Simulation summary

* BaPoB2O6 [R-3, No. 148]: DFT-r2SCAN n-type DOS effective mass 1.9 m_0, electron effective density of states (Nc) at 300 K 6.7e+19 cm⁻³, energy separation to the next conduction band 1.10 eV, effective hole mass 3.8 m_0, mdh* 13 m_0, valence-band effective DOS at 300 K 1.2e+21 cm⁻³
* GaCu4Y2Ge3 [P-4m2, No. 115]: DFT-r2SCAN elastic tensor component C11 178 GPa, elastic tensor component C12 48.0 GPa, elastic tensor component C13 94.5 GPa, elastic tensor component C33 155 GPa, elastic tensor component C44 60.4 GPa, elastic tensor component C66 54.5 GPa
* Pd6Ni2Co [Fmmm, No. 69]: DFT-r2SCAN ΔEf 0.0 eV/atom
* KCu3O(SO4)2Cl [Pnma]: r2SCAN+U Bader volume averaged over K sites 20.7 Å3, Bader volume averaged over Cu sites 9.5 Å3, Bader volume averaged over S sites 3.5 Å3, Bader volume averaged over Cl sites 31.6 Å3, Bader volume averaged over O sites 14.4 Å3
* Mn3Cu3Te2O16 [Cm, No. 8]: r2SCAN+U Bader volume averaged over Cu sites 8.5 Å3, Bader volume averaged over Mn sites 6.8 Å3, Bader volume averaged over Te sites 8.9 Å3, Bader volume averaged over O sites 12.7 Å3
* FrHgCmSe3 [Cmcm]: DFT-HSE06 computed Eg 2.2 eV
* HgP2H4 [Cc]: DFT-HSE06 computed minimum vertical gap between the valence and conduction bands 3.37 eV, computed E_gap with SO coupling 3.22 eV, computed SOC-corrected minimum direct gap 3.30 eV
* AgPS3 [C2/m, No. 12]: DFT-r2SCAN Eg (r2SCAN, no SOC) 1.56 eV